According to r²SCAN, CaNi4As3 [P4/mmm] has an avg. Bader vol. (Ca) of 12.9 Å3, an avg. Bader vol. (Ni) of 12.7 Å3 and an avg. Bader vol. (As) of 19.1 Å3. According to r²SCAN+rVV10, C20H36N4O4P2S4 [P-1] has an E_hull of 138 meV/atom, an E_coh of 4.40 eV/atom and a ρ of 1.40 g/cm3. At the r²SCAN+rVV10 level, Na(BF₄)₂ [C2/m, No. 12] shows a computed VBM–CBM gap of 1.12 eV. At the r²SCAN level, Tl₂U₂O₇ (thallium uranium oxide) [Imma, No. 74] shows an average net Bader charge per Tl atom of 0.82 e, an average net Bader charge per U atom of 3.02 e and an average net Bader charge per O atom of -1.10 e. According to r²SCAN, Sc₃RuRh₂Ge₃ (scandium ruthenium rhodium germanide) [Amm2, No. 38] has an average net Bader charge per Sc atom of 1.60 e, an average net Bader charge per Ru atom of -0.78 e, an average net Bader charge per Rh atom of -0.89 e and an average net Bader charge per Ge atom of -0.75 e. At the r²SCAN level, intermetallic BaZn₂Ga₂ [I4/mmm, No. 139] shows an average net Bader charge per Ba atom of 1.21 e, an average net Bader charge per Zn atom of -0.14 e and an average net Bader charge per Ga atom of -0.46 e. According to r²SCAN+rVV10, C₁₁H₂₄N₂O₄ [P1, No. 1] has an average net Bader charge per C atom of 0.38 e, an average net Bader charge per H atom of 0.14 e, an average net Bader charge per O atom of -1.28 e and an average net Bader charge per N atom of -1.18 e. According to r²SCAN+U, CuMg(SO₄)₂ [P2₁/c, No. 14] has a V/N of 11.5 Å3/atom. At the r²SCAN level, CuAu4 [C2/m] shows a colour parameter L* of 83, a CIELAB red-green coordinate a* of 4, a CIELAB yellow-blue coordinate b* of 13 and a chroma in the CIE L*a*b* colour space of 14. At the r²SCAN+rVV10 level, Nb₃SeBr₃Cl₄ [P3m1, No. 156] shows an E_hull of 3 meV/atom, an E_coh of 4.39 eV/atom and a ρ of 4.62 g/cm3. At the r²SCAN level, NbVGa [Imma] shows a largest spin magnetic moment in an atom-centered sphere of 0.69 μ_B and an energy of the lowest competing magnetic order relative to the lowest altermagnetic order of -4.4 meV per magnetic atom. At the r²SCAN level, intermetallic FeIr₃Al₄ [P4/mmm, No. 123] shows a G of 146 GPa, a Young's modulus E of 364 GPa, a Poisson coefficient of 0.25, a ρ of 11.9 g/cm3, a bulk modulus of 240 GPa and a universal elastic anisotropy index of 0.00.